We ran MS0 on CdN₂Si (space group I4̄2d) and found that its cell volume per atom is 11.8 Å3/atom. When chalcopyrite BeSiN2 (space group I-42d) is calculated with HSE06+BSE, the RI at 589 nm (incl. excitons) is 2.162. When Mo₃S₄Se₂Te₂Zr (space group P1) is calculated with r²SCAN+D3(BJ), the density of electronic states g(E) within roughly 0.4 eV on either side of the Fermi level is 0.557 states/eV per atom. When Br₅ClCs₂Li₄ (space group I4̄2m) (sheared by +2.4% between the [100] and [001] axes) is calculated with HSE06, the calculated minimum direct band gap is 5.878 eV. We ran SOGGA on Al₃Br₂Hg₃IS₃ (space group P31m) and found that its calculated band gap is 0.85 eV. When Al₃Cu₃Hf₃IrNi₂ (space group Imm2) is calculated with PBEsol, the cell volume per atom is 14.4 Å3/atom. When GeHfZr (space group P4/nmm) is calculated with HSE06, the density of electronic states g(E) within roughly 0.2 eV on either side of the Fermi level is 0.530 states/eV per atom. We ran PBEsol on Sr4IrAu (space group P4/mmm) and found that its density of electronic states g(E) within roughly 0.2 eV on either side of the Fermi level is 0.211 states/eV per atom, its G_VRH is 13.95 GPa, its VRH-averaged elastic modulus E is 37.03 GPa, its elastic constant C11 is 55.30 GPa, its elastic constant C12 is 39.32 GPa and its elastic constant C13 is 13.97 GPa.